Relaxed structures from a DFT study of a free-standing (001) film of 5 cation layers cut from antipolar orthorhombic (Pbca) ZrO2; indexed on a 10.1 × 5.3 × 5.1 Å cell, bare

They can include metastable forms, forms that only their symmetry keeps from distorting, and reference structures, such as a clean host or a free molecule. Many lattices were held, and may come from another functional. Learned potentials proposed many of the starting structures, and made any amorphous part.

A film (40 O and 20 Zr atoms), relaxed in r2SCAN+rVV10:
60
Lattice="5.2627 0 0 0 10.0684 0 0 0 26.7" pbc="T T F"
O 1.476 4.283 7.006
O 4.326 6.532 6.994
O 4.405 9.381 7.032
O 4.1 2.242 7.194
Zr 0.323 5.453 8.043
Zr 3.391 7.925 7.971
Zr 2.692 3.192 8.138
Zr 4.888 0.757 8.268
O 1.747 6.792 8.613
O 1.477 1.676 8.671
O 4.008 4.501 9.153
O 3.615 9.49 9.432
O 0.931 9.529 9.581
O 1.345 4.376 9.7
O 4.152 7.049 9.714
O 3.865 2.011 9.864
Zr 2.301 0.676 10.507
Zr 2.513 5.875 10.507
Zr 5.021 3.496 10.846
Zr 5.001 8.578 10.903
O 1.08 2.036 11.441
O 1.158 7.079 11.373
O 3.931 5.015 11.796
O 3.863 0.002 11.939
O 1.27 9.669 12.184
O 1.326 4.675 12.258
O 4.112 2.645 12.61
O 4.059 7.594 12.561
Zr 0.166 1.127 13.176
Zr 0.193 6.143 13.171
Zr 2.824 3.921 13.529
Zr 2.797 8.937 13.524
O 1.427 2.471 14.139
O 1.481 7.42 14.09
O 3.958 5.39 14.442
O 3.902 0.396 14.517
O 1.231 10.063 14.762
O 1.301 5.049 14.904
O 3.79 2.986 15.326
O 3.712 8.028 15.258
Zr 2.369 1.487 15.797
Zr 2.39 6.57 15.854
Zr 5.145 4.19 16.193
Zr 4.932 9.389 16.193
O 1.233 8.054 16.836
O 1.521 3.016 16.986
O 3.977 5.688 17
O 3.562 0.536 17.12
O 0.983 0.575 17.269
O 1.378 5.564 17.548
O 4.107 8.388 18.028
O 4.379 3.273 18.087
Zr 2.256 9.308 18.432
Zr 0.06 6.873 18.562
Zr 0.759 2.14 18.729
Zr 2.955 4.612 18.657
O 1.468 7.824 19.506
O 1.773 0.684 19.668
O 1.696 3.533 19.706
O 4.108 5.782 19.694
